Computed values

1. orthorhombic LaRh6In5 (space group Cmmm), (010) surface, 20.4 Å slab: DFT-r2SCAN mean distance to the closest neighbouring atom 2.762 angstrom, height difference between the highest and lowest nuclei in the film 18.69 angstrom, shortest nearest-neighbor distance 2.715 angstrom